Computed values

## Cu1 Mg2 Sc1 (#99)
HSE06 results
mean density of states in a window of roughly ±0.2 eV centred on EF: 0.384 states/eV per atom

## 1T-VS2, -1.2% uniaxial strain along [11-20]
LDA results
mean density of states in a window of roughly ±0.2 eV centred on EF: 0.634 states/eV per atom
average band velocity magnitude at EF: 3.694 10⁵ m/s
highest spin moment of any atom: 0.000 μ_B
elastic strain energy: 1.446 meV atom⁻¹
uniaxial stress (+ tensile, − compressive): -2.425 GPa

## Ag3 Pt5 (#166), on the lattice of Pt5Pd3
HSE06 results
mean density of states in a window of roughly ±0.2 eV centred on EF: 0.395 states/eV per atom

## Al4 Fe1 Mn3 (#123), +1.5% biaxial strain in the (110) plane
v2-sregTM results
mean density of states in a window of roughly ±0.2 eV centred on EF: 0.614 states/eV per atom
degree of spin polarisation around EF: -38.49 %
highest spin moment of any atom: 2.117 μ_B

## Al1 Au2 Cu1 (#123), on the lattice of Pt2CuAl
HSEsol results
mean density of states in a window of roughly ±0.2 eV centred on EF: 0.222 states/eV per atom
average band velocity magnitude at EF: 13.10 10⁵ m/s

## Pt2Mo-type MoNi2
HISS results
mean density of states in a window of roughly ±0.2 eV centred on EF: 0.430 states/eV per atom
average band velocity magnitude at EF: 6.297 10⁵ m/s

## BaPt2Cu2 (I4/mmm)
LDA results
mean density of states in a window of roughly ±0.2 eV centred on EF: 0.422 states/eV per atom

## Mo1 Nb1 Si1 (#69)
r2SCAN+SOC results
mean density of states in a window of roughly ±0.2 eV centred on EF: 0.796 states/eV per atom

## Al1 Co2 Ni1 (#123), -3% uniaxial strain along [110]
PBEsol results
mean density of states in a window of roughly ±0.2 eV centred on EF: 1.154 states/eV per atom
average band velocity magnitude at EF: 1.946 10⁵ m/s
degree of spin polarisation around EF: -69.85 %
highest spin moment of any atom: 1.302 μ_B
elastic strain energy: 8.765 meV atom⁻¹
uniaxial stress (+ tensile, − compressive): -8.979 GPa

## V2PdSi2 (Immm)
MS1 results
mean density of states in a window of roughly ±0.2 eV centred on EF: 0.480 states/eV per atom

## Sc2Co (I4/mcm), on the lattice of Nb2Co
PBEsol results
mean density of states in a window of roughly ±0.2 eV centred on EF: 1.213 states/eV per atom

## B2 Cu1 Fe1 (#44)
PBEsol results
mean density of states in a window of roughly ±0.2 eV centred on EF: 0.468 states/eV per atom
average band velocity magnitude at EF: 3.667 10⁵ m/s
Voigt–Reuss–Hill shear modulus: 57.87 GPa
VRH-averaged elastic modulus E: 159.3 GPa
Voigt-Reuss-Hill Poisson ratio ν_VRH: 0.376
longitudinal acoustic velocity (polycrystalline average): 6.652 km s⁻¹

## C3 Si2 W1 (#44), +0.75% uniaxial strain along [001]
BEEF-vdW results
mean density of states in a window of roughly ±0.2 eV centred on EF: 0.429 states/eV per atom
elastic strain energy: 0.447 meV atom⁻¹
uniaxial stress (+ tensile, − compressive): 1.755 GPa

## Au2 Ca1 Mg1 (#123), +3.6% shear strain between [100] and [001]
HSE06 results
mean density of states in a window of roughly ±0.2 eV centred on EF: 0.352 states/eV per atom
average band velocity magnitude at EF: 8.815 10⁵ m/s
elastic strain energy: 2.116 meV atom⁻¹
shear stress component: 0.921 GPa

## Co2 Fe1 (#15), +1.2% uniaxial strain along [010]
r2SCAN results
mean density of states in a window of roughly ±0.2 eV centred on EF: 0.855 states/eV per atom
degree of spin polarisation around EF: -71.84 %
highest spin moment of any atom: 2.817 μ_B

## Li1 O8 (#5), -1.6% biaxial strain in the (001) plane
HSE06 results
remark: doubtful: the k-mesh, or the interpolation on it, may be too coarse
mean density of states in a window of roughly ±0.2 eV centred on EF: 0.189 states/eV per atom